First-principles data

r2SCAN+U run on Cs₂CaPu₃O₁₂ (P-1, #2) finished: ΔHf = -2.53 eV per atom